First-principles data

Task: estimate the r2SCAN+rVV10 result for OH adsorbed on bare amorphous Al2O3 (coverage 0.90 per nm², intact) (remark: one small patch, and a learned potential made the glass; a bond of the surface opens).
Answer: net Bader charge on the adsorbate -0.87 e, vacuum level shift on adsorption -0.52 eV and magnitude of the adsorbate's Hirshfeld spin moment 0.00 μB

Task: estimate the HSE06 result for aluminum on the tantalum site (Al(Ta)) in orthorhombic Bi2O9SrTa2 in Cmc21 (with the pure elements as reservoirs) (remark: a hybrid suits this metal reservoir poorly; not checked against measurements).
Answer: formation energy with Fermi level in mid gap 3.22 eV, most stable charge with Fermi level in mid gap -2 e and formation energy with Fermi level at valence band top (charge -2) 6.98 eV

Task: estimate the r2SCAN result for polar orthorhombic Hf0.5Zr0.5O2 (space group 29) with cation-site Sc at 12.5% and compensating O vacancies on 3.12% of the O sublattice (clamped to the polar phase's (111) plane at -2% biaxial strain, in its own lowest orientation, one quasi-random Hf14Zr14Sc4O62 cell) (remark: not checked against measurements; the best-oriented polar phase is strongly distorted).
Answer: calculated band gap (counting any defect levels) 4.18 eV

Q: What does r2SCAN on r2SCAN+rVV10 geometries give for reacted RuO4 (split into HORu (with H from the slab, on C) and 3 × O (on Si)) on Si(111), with one CH3 on each top Si atom (coverage 0.87 per nm²) (remark: other products may be lower)?
A: The shift of the vacuum level by the adsorbate (relative to the adsorbate-free surface) is 0.85 eV.

Q: What does B2GP-PLYP-D3(BJ)//ωB97X-D3(BJ) give for the gas-phase dissociation MnCp(CO)2(OH2) → MnCp(CO)(OH2) + CO (remark: not checked against measurements; a ground state's spin is unsure; spin-contaminated)?
A: The bond dissociation energy at 0 K is 2.59 eV.

Task: estimate the r2SCAN ΔSCF on r2SCAN+rVV10 geometries result for a surface Ga atom (bonded to 3 O, and to C of the adsorbate; 0.1 Å above the adsorbate-free surface's top heavy atom; one of 2 alike) beside reacted AlMe3 (split into C2H6Al (on Ga and O) and CH3 (on Ga)) on bare β-Ga2O3(010) (coverage 0.73 per nm²) (remark: its lab check passed, but had no case like this; the surface is metastable, as it has a lower form; its calibration, in a metal, may not carry over; other products may be lower).
Answer: core-level Ga 2p3/2 binding energy (from the vacuum level of the adsorbate-free surface, calibrated to one measured line) 1122.86 eV

Task: estimate the transition-state theory with Eckart tunneling on CCSD(T)//ωB97X-D3(BJ) result for the gas-phase ligand-exchange reaction HfH2(CH3O)2 + SiH4 → HfH3(CH3O) + SiH3OCH3 (remark: not checked against measurements; its basis overbinds saddles with such heavy atoms, so the barrier is probably too low).
Answer: log10 of the rate constant in cm³ molecule⁻¹ s⁻¹ (100 °C, high-pressure limit) -27.0, log10 of the rate constant in cm³ molecule⁻¹ s⁻¹ (200 °C, high-pressure limit) -23.1, log10 of the rate constant in cm³ molecule⁻¹ s⁻¹ (300 °C, high-pressure limit) -20.7 and log10 of the rate constant in cm³ molecule⁻¹ s⁻¹ (400 °C, high-pressure limit) -19.2

Task: estimate the HSE06 on r2SCAN geometries result for an H atom (of a hydroxyl; nearest O at 0.997 and 1.64 Å; its O has Zn at 2.01 Å (which has 4 O), Zn at 2.01 Å (4 O), Ga at 2.03 Å (5 O)) at interstitial H (charge +1; as a hydroxyl; nearest metals Zn at 2.3 Å, Zn at 2.4 Å, Ga at 2.5 Å, Zn at 2.6 Å and Ga at 2.7 Å) in amorphous indium gallium zinc oxide with an atomic ratio of In:Ga:Zn = 1:3:6 (remark: such values missed their lab check, which had only other elements; a learned potential made the glass).
Answer: quadrupole coupling C_Q of ²H 0.197 MHz and field-gradient asymmetry η 0.05

Q: What does ωB97M-V/C-PCM//B3LYP-D4 give for the aqueous oxidation of the Si-Si bond of SiH(OH)-SiH2 in the ring SiH(OH)(SiH2)5 (a cluster model of amorphous silicon) by HO2⁻ (3 further explicit waters, etchant at 1 mol/L, multistep oxidation) (remark: this method missed its lab check)?
A: The Gibbs energy barrier at 25 °C (largest rise from the reactants or any minimum reached first) is 32.7 kJ/mol and the log10 of the Eyring rate per bond in s⁻¹ (25 °C, 1 mol/L of etchant) is 7.1.

Task: estimate the RPBE//rev-vdW-DF2 result for the surface reaction Si2H6(ads) → 2 SiH3(ads) on Si-terminated Mo3Si(110) with 3.0 CO per nm² coadsorbed (1.35 nm² cell) (remark: not checked against measurements; an adsorbate has partly split).
Answer: reaction energy (each species adsorbed separately) -0.75 eV

Q: What does r2SCAN ΔSCF on r2SCAN+rVV10 geometries give for a C atom (bonded to 3 H and N; one of 10 alike) of intact adsorbed Ta(NMe2)5 on dried amorphous SiO2, with strained, exposed Si and 1.4 free OH per nm² (coverage 0.69 per nm²) (remark: not checked against measurements; one small patch, and a learned potential made the glass; the surface is metastable, as it has a lower form; at best metastable, as a reacted form is lower)?
A: The core-level C 1s binding-energy shift (relative to C bonded to 3 H and N in gaseous Ta(NMe2)5) is 1.04 eV, the initial-state part of the C 1s shift (relative to C bonded to 3 H and N in gaseous Ta(NMe2)5) is 1.70 eV and the final-state (screening) part of the C 1s shift (relative to C bonded to 3 H and N in gaseous Ta(NMe2)5) is -0.66 eV.

Task: estimate the r2SCAN result for an O atom (bonded to 2 Ga and 2 Zn; 2.76 Å from the defect) at an O vacancy (charge 0; the missing O was bonded to 2 Ga and 1 Zn; nearest metals Ga at 1.4 Å, Ga at 1.6 Å, Zn at 2.4 Å, Ga at 3.1 Å and Ga at 3.3 Å) in amorphous GaZnO_x (Ga/Zn = 2/1) (remark: not checked against measurements; a learned potential made the glass; with the core hole its sign may differ).
Answer: initial-state O 1s binding-energy shift (relative to its element's mean in the defect-free film) 0.38 eV and initial-state O 1s binding-energy shift (relative to the same atom without the defect) -0.25 eV